r2SCAN meta-GGA predicts that a free-standing [010] NW (diameter 1.05 nm) of iridium silicide (IrSi) (Pnma, No. 62) (20-atom Ir10Si10 repeat unit, axial transport at 300 K, atomic-sphere projection) (remark: magnetic here, unlike the bulk, perhaps spuriously; functionals differ widely on its moments; its moments gain little, and may vanish with more k-points) has a G_undercoordinated/G_total (ballistic) of 77.0 %. r2SCAN meta-GGA gives a free-standing 1.17 nm thick (001) film of TaAs (I41md) (8 atomic layers, unlike faces with the top one Ta-terminated, with 8.4 N atoms/nm² adsorbed in an ordered layer on the top face, 300 K, current along the less conductive in-plane <100> axis, by projection on atomic spheres) a G_ads/G_total (ballistic, adsorbed N) of 9.1 %, a fraction of the ballistic conductance carried by layer 1 from the top (Ta) of 13.7 %, a fraction of the ballistic conductance carried by layer 2 from the top (As) of 6.9 %, a fraction of the ballistic conductance carried by layer 3 from the top (Ta) of 19.7 %, a fraction of the ballistic conductance carried by layer 4 from the top (As) of 3.9 % and a fraction of the ballistic conductance carried by layer 5 from the top (Ta) of 17.2 %. DFT (PBEsol) predicts that a suspended (0001)-oriented film, 1.19 nm in thickness, of Co (P63/mmc, No. 194) (6-atomic-layer slab, ordered O adsorption on the top side at 9.6 × 10¹⁴ atoms/cm², conduction along [11-20] at 300 K, site-projected within atomic spheres) has a G_ads/G_total (ballistic, adsorbed O) of 2.1 %, a fraction of the ballistic conductance carried by layer 1 from the top of 18.3 %, a fraction of the ballistic conductance carried by layer 2 from the top of 13.5 %, a fraction of the ballistic conductance carried by layer 3 from the top of 15.2 %, a fraction of the ballistic conductance carried by layer 4 from the top of 17.6 % and a fraction of the ballistic conductance carried by layer 5 from the top of 14.4 %. r2SCAN meta-GGA predicts that a suspended (001)-oriented film, 1.11 nm in thickness, of nickel silicide (NiSi) (Pnma, No. 62) (conduction along [010] at 300 K, partitioned by atomic-sphere projection weights, slab of 16 atomic layers cleaved to leave Si 0.59 Å above the underlying Ni plane on each face, ordered array of 5.9 N adatoms per nm² on the upper face) has a fraction of the ballistic conductance carried by layer 6 from the top (Ni) of 7.6 %, a fraction of the ballistic conductance carried by layer 7 from the top (Ni) of 7.6 %, a fraction of the ballistic conductance carried by layer 8 from the top (Si) of 1.9 %, a fraction of the ballistic conductance carried by layer 9 from the top (Si) of 1.8 %, a fraction of the ballistic conductance carried by layer 10 from the top (Ni) of 7.3 % and a fraction of the ballistic conductance carried by layer 11 from the top (Ni) of 7.6 %. r2SCAN meta-GGA predicts that a free-standing [10-10] NW (diameter 1.66 nm) of molybdenum phosphide (MoP) (P-6m2, No. 187) (84-atom Mo42P42 repeat unit, axial transport at 300 K, atomic-sphere projection) (remark: magnetic here, unlike the bulk, perhaps spuriously; functionals differ widely on its moments) has a G_undercoordinated/G_total (ballistic) of 55.0 %. r2SCAN meta-GGA gives a suspended (111)-oriented film, 0.76 nm in thickness, of cobalt silicide (CoSi) (P213, No. 198) (12 atomic layers, inequivalent faces, top face Co-terminated and cut 0.71 Å above the next Si layer, ordered F overlayer of 3 atoms/nm² on the top face, T = 300 K, transport along [10-1], projected onto atomic spheres) (remark: magnetic here, unlike the bulk, perhaps spuriously; functionals differ widely on its moments) a fraction of the ballistic conductance carried by layer 12 from the top (Si) of 1.6 %. r2SCAN meta-GGA predicts that a suspended (110)-oriented film, 1.14 nm in thickness, of Cu (Fm-3m, No. 225) (9-atomic-layer slab, ordered Cl adsorption on the top side at 5.5 × 10¹⁴ atoms/cm², conduction along [1-10] at 300 K, site-projected within atomic spheres) has a G_ads/G_total (ballistic, adsorbed Cl) of 1.7 %, a fraction of the ballistic conductance carried by layer 1 from the top of 9.7 %, a fraction of the ballistic conductance carried by layer 2 from the top of 9.8 %, a fraction of the ballistic conductance carried by layer 3 from the top of 11.3 %, a fraction of the ballistic conductance carried by layer 4 from the top of 11.0 % and a fraction of the ballistic conductance carried by layer 5 from the top of 11.6 %. r2SCAN meta-GGA predicts that a suspended (110)-oriented film, 1.14 nm in thickness, of tungsten silicide (WSi2) (I4/mmm, No. 139) (5-atomic-layer slab, ordered N adsorption on the top side at 5.6 × 10¹⁴ atoms/cm², conduction along [1-1-1] at 300 K, site-projected within atomic spheres) has a G_ads/G_total (ballistic, adsorbed N) of 3.5 %, a ballistic conductance projected onto layer 1 from the top (W + Si), normalized to the total of 26.7 %, a ballistic conductance projected onto layer 2 from the top (W + Si), normalized to the total of 16.1 %, a ballistic conductance projected onto layer 3 from the top (W + Si), normalized to the total of 11.3 %, a ballistic conductance projected onto layer 4 from the top (W + Si), normalized to the total of 11.2 % and a ballistic conductance projected onto layer 5 from the top (W + Si), normalized to the total of 31.1 %. DFT (PBEsol) gives a suspended (111)-oriented film, 1.8 nm in thickness, of Ni (Fm-3m, No. 225) (9 atomic layers thick, [10-1] transport at 300 K, states projected onto atom-centered spheres) a fraction of the ballistic conductance carried by layer 1 from the top of 11.6 %, a fraction of the ballistic conductance carried by layer 2 from the top of 10.8 %, a fraction of the ballistic conductance carried by layer 3 from the top of 10.5 %, a fraction of the ballistic conductance carried by layer 4 from the top of 11.2 % and a fraction of the ballistic conductance carried by layer 5 from the top of 11.7 %. r2SCAN meta-GGA gives a suspended (0001)-oriented film, 1.28 nm in thickness, of tungsten carbide (WC) (P-6m2, No. 187) (conduction along [11-20] at 300 K, decomposed by atomic-sphere projection, ordered array of 6.8 oxygen adatoms per nm² on the upper face of 9 atomic layers ending in tungsten on both sides) a G_ads/G_total (ballistic, adsorbed O) of 2.0 %, a fraction of the ballistic conductance carried by layer 1 from the top (W) of 23.4 %, a fraction of the ballistic conductance carried by layer 2 from the top (C) of 2.0 %, a fraction of the ballistic conductance carried by layer 3 from the top (W) of 12.0 %, a fraction of the ballistic conductance carried by layer 4 from the top (C) of 0.8 % and a fraction of the ballistic conductance carried by layer 5 from the top (W) of 11.9 %. r2SCAN meta-GGA predicts that a free-standing [110] NW (diameter 0.77 nm) of Os2Al3 intermetallic (I4/mmm, No. 139) (15-atom Al9Os6 repeat unit, axial transport at 300 K, atomic-sphere projection) (remark: magnetic here, unlike the bulk, perhaps spuriously; another spin state competes) has a G_undercoordinated/G_total (ballistic) of 100 %. r2SCAN meta-GGA gives a suspended (111)-oriented film, 3.08 nm in thickness, of Rh (Fm-3m, No. 225) (14-atomic-layer slab, ordered O adsorption on the top side at 8 × 10¹⁴ atoms/cm², conduction along [10-1] at 300 K, site-projected within atomic spheres) a fraction of the ballistic conductance carried by layer 12 from the top of 6.5 %, a fraction of the ballistic conductance carried by layer 13 from the top of 7.8 % and a fraction of the ballistic conductance carried by layer 14 from the top of 8.6 %. r2SCAN meta-GGA predicts that a free-standing 1.24 nm thick (010) film of TiSi2 (Fddd) (with a the shortest axis and c the longest, 18 atomic layers, both faces Si-terminated and cut 0.72 Å above the next Ti layer, with 4.9 H atoms/nm² adsorbed in an ordered layer on the top face, 300 K, current along [100], by projection on atomic spheres) has a fraction of the ballistic conductance carried by layer 6 from the top (Si) of 1.4 %, a fraction of the ballistic conductance carried by layer 7 from the top (Si) of 1.4 %, a fraction of the ballistic conductance carried by layer 8 from the top (Ti) of 11.7 %, a fraction of the ballistic conductance carried by layer 9 from the top (Si) of 1.3 %, a fraction of the ballistic conductance carried by layer 10 from the top (Si) of 1.3 % and a fraction of the ballistic conductance carried by layer 11 from the top (Ti) of 13.6 %. r2SCAN meta-GGA gives a free-standing 2.9 nm thick (0001) film of Re (P63/mmc) (13 atomic layers, 300 K, current along [11-20], by projection on atomic spheres) (remark: a lower magnetic state may have been missed) a fraction of the ballistic conductance carried by layer 1 from the top of 9.1 %, a fraction of the ballistic conductance carried by layer 2 from the top of 6.0 %, a fraction of the ballistic conductance carried by layer 3 from the top of 7.8 %, a fraction of the ballistic conductance carried by layer 4 from the top of 7.1 %, a fraction of the ballistic conductance carried by layer 5 from the top of 8.5 % and a fraction of the ballistic conductance carried by layer 6 from the top of 7.2 %. r2SCAN meta-GGA gives a free-standing [001] NW (diameter 0.94 nm) of Al3Hf intermetallic (I4/mmm, No. 139) (D022 prototype, period Al27Hf9 with 36 atoms, 300 K, transport along the nanowire, decomposed by atomic-sphere projection) (remark: partly reconstructed from the ideal cut; a lower structure may have been missed; very sensitive to the Fermi level) a G_undercoordinated/G_total (ballistic) of 80.0 %. r2SCAN meta-GGA predicts that a suspended (110)-oriented film, 1.16 nm in thickness, of tantalum silicide (Ta2Si) (I4/mcm, No. 140) (11-atomic-layer slab, Ta-terminated on both sides, unrelaxed spacing of 0.75 Å to the subsurface Si layer, T = 300 K, transport along [1-1-1], projected onto atomic spheres) has a fraction of the ballistic conductance carried by layer 1 from the top (Ta) of 14.5 %, a fraction of the ballistic conductance carried by layer 2 from the top (Si) of 3.2 %, a fraction of the ballistic conductance carried by layer 3 from the top (Ta) of 7.8 %, a fraction of the ballistic conductance carried by layer 4 from the top (Ta) of 15.9 %, a fraction of the ballistic conductance carried by layer 5 from the top (Ta) of 8.1 % and a fraction of the ballistic conductance carried by layer 6 from the top (Si) of 1.0 %.